We ran PET-OMAD-S (machine-learned potential) on Ge1 Mg1 N2 [R3m, rhombohedral] (biaxial ε_∥ = -1%, (0001) plane) and found that its energy relative to the unstrained structure is 2.318 meV/atom and its direction-averaged in-plane stress σ_ip (positive for tension) is -3.239 GPa.
We ran MACE-MPA-0 (machine-learned potential) on ordered In0.8Al0.2As [I-4m2, tetragonal] (uniaxial [100] strain of -2.4%) and found that its volume is 28.0 Å³ per atom.